Simulation summary

r2SCAN meta-GGA run on SrRhGa6 (P4/mmm) (remark: +0.60 eV on another face) finished: E_ads(O) − E_ads(CO) (r²SCAN) = 0.377 eV
r2SCAN meta-GGA run on Pd4S (P-421c) (remark: +2.93 eV and +3.15 eV on other faces) finished: E_ads(O) − E_ads(CO) (r²SCAN) = 3.149 eV